At the GGA-PBE level, Ge3N8Sn3 [Pm] (+2.25% biaxial strain parallel to (100), zero out-of-plane strain) shows a total energy per atom referenced to zero strain of 12.07 meV/atom and an average in-plane stress (tensile positive) of 6.286 GPa.
According to GGA-PBEsol, the copper arsenide Cu5As [R32] has a mass density of 8.868 g/cm³, a nearest-neighbor distance averaged over all atoms of 2.561 Å, an a of 4.518 Å, a lattice constant c of 12.48 Å and an average nearest-neighbor distance at the 12-coordinate Cu site of 2.588 Å.
According to GGA-PBEsol, C15 LaMg2 [Fd-3m] has a mean density of states in a window of roughly ±0.2 eV centred on EF of 0.913 states/eV per atom.
At the RPBE level, the tantalum niobium carbide TaNbC2 [R-3m] shows a mean density of states in a window of roughly ±0.4 eV centred on EF of 0.320 states/eV per atom.